Computed values

Calculations on SmAgPb [P63mc] ([1-100], [0001] shear strain component = +1.5%) with PET-OMat-S (machine-learned potential) yield a strain energy of 0.747 meV/atom and a stress in shear of 0.604 GPa.
Calculations on ZrTaMo4 [Cmmm] ([010], [001] shear strain component = +3.6%) with CHGNet 0.3.0 (machine-learned potential) yield a strain energy of 0.857 meV/atom and a stress in shear of 0.471 GPa.
With PET-OMat-S (machine-learned potential), we obtain for Zr3InN [Pm-3m] (ε_[001] = -2%, uniaxial) a strain energy of 1.667 meV/atom and a σ (uniaxial, tension positive) of -1.543 GPa.
With PET-OMAD-S (machine-learned potential), we obtain for Ba2CuO3 [Immm] (ε_[010] = -1.2%, uniaxial) a strain energy of 0.992 meV/atom and a σ (uniaxial, tension positive) of -1.508 GPa.
Calculations on Co5Pd [P4/mmm] (ε_biax = -1.5% in the (110) plane) with DFT-PBEsol (remark: doubtful) yield a strain energy of 4.903 meV/atom.
With DFT-r2SCAN, we obtain for In2GaS [Cmcm] (ε_biax = -1% in the (010) plane) (remark: doubtful) a strain energy of 1.488 meV/atom.
With DFT-r2SCAN, we obtain for scheelite-type LuVO4 [I41/a] (+2.4% uniaxial strain along [100]) a strain energy of 3.304 meV/atom and a σ (uniaxial, tension positive) of 4.191 GPa.
With DFT-r2SCAN, we obtain for Ti3Ru3IrPt2Sn3 [Imm2] (ε_[100] = +1.5%, uniaxial) a strain energy of 1.791 meV/atom and a σ (uniaxial, tension positive) of 2.480 GPa.
Calculations on RhNi7 [Fm-3m] (ε_biax = -1.6% in the (001) plane) with PET-OMat-S (machine-learned potential) yield a strain energy of 4.955 meV/atom and a mean in-plane stress σ_∥ (positive = tensile) of -4.564 GPa.
Calculations on SrMg2Ag4 [I4/mmm] (ε_[110] = +3%, uniaxial) with PET-OMat-S (machine-learned potential) yield a strain energy of 3.471 meV/atom and a σ (uniaxial, tension positive) of 1.688 GPa.
With PET-OMat-S (machine-learned potential), we obtain for HfTiZr4Si4 [P4/m] (ε_biax = -2% in the (001) plane) a strain energy of 10.24 meV/atom and a mean in-plane stress σ_∥ (positive = tensile) of -4.693 GPa.
With DFT-r2SCAN, we obtain for MgHg5Te6 [P3m1] (ε_[11-20] = +1%, uniaxial) a strain energy of 0.337 meV/atom and a σ (uniaxial, tension positive) of 0.335 GPa.
With PET-MAD-S 1.6 (machine-learned potential), we obtain for MgHfN2 [P3m1] (ε_biax = -1.5% in the (11-20) plane) a strain energy of 6.875 meV/atom and a mean in-plane stress σ_∥ (positive = tensile) of -6.053 GPa.
With EAM (force field), we obtain for ordered TaW0.8Mo0.2 [P4/mmm] (ε_[110] = +3%, uniaxial) a strain energy of 12.70 meV/atom and a σ (uniaxial, tension positive) of 8.151 GPa.
With EAM (force field), we obtain for PtCu3Al6 [P3m1] (ε_biax = +1.2% in the (0001) plane) a strain energy of 1.918 meV/atom and a mean in-plane stress σ_∥ (positive = tensile) of 1.567 GPa.
Calculations on indium fluoride [R-3c] (ε_biax = +0.75% in the (0001) plane) with optB88-vdW yield a strain energy of 2.756 meV/atom and a mean in-plane stress σ_∥ (positive = tensile) of 0.910 GPa.
Calculations on AlB5N6 [P3m1] (ε_biax = -3.6% in the (10-10) plane, all other strains zero) with DFT-PBEsol yield a strain energy of 55.29 meV/atom and a mean in-plane stress σ_∥ (positive = tensile) of -38.78 GPa.
Calculations on ScGe2SbTe5 [P3m1] (-1% biaxial strain in the (0001) plane) with r2SCAN+rVV10 yield a strain energy of 1.752 meV/atom and a mean in-plane stress σ_∥ (positive = tensile) of -0.940 GPa.
With DFT-r2SCAN, we obtain for SrCu2Se4 [I41/a] (ε_biax = +1.2% in the (001) plane) a strain energy of 1.171 meV/atom and a mean in-plane stress σ_∥ (positive = tensile) of 0.694 GPa.
Calculations on α-mercury sulfide (ε_biax = +1.5% in the (11-20) plane, all other strains zero) with rev-vdW-DF2 yield a strain energy of 1.686 meV/atom and a mean in-plane stress σ_∥ (positive = tensile) of 0.708 GPa.
With MACE-MPA-0 (machine-learned potential), we obtain for IrGa2O6 [Pnnm] (ε_[100] = -1%, uniaxial) a strain energy of 0.135 meV/atom and a σ (uniaxial, tension positive) of -0.385 GPa.
Calculations on MgAu5Ag2 [I4/mmm] (ε_biax = +1.5% in the (100) plane, all other strains zero) with PET-OMAD-S (machine-learned potential) yield a strain energy of 6.233 meV/atom and a mean in-plane stress σ_∥ (positive = tensile) of 3.845 GPa.
Calculations on W [Pm-3n] (-1% uniaxial strain along [111]) with DFT-r2SCAN yield a strain energy of 1.528 meV/atom and a σ (uniaxial, tension positive) of -2.960 GPa.
Calculations on AgInTeS [I212121] (+2% uniaxial strain along [100], other dimensions held) with PET-MAD-S 1.6+D3(BJ) (machine-learned potential) yield a strain energy of 1.737 meV/atom and a σ (uniaxial, tension positive) of 0.980 GPa.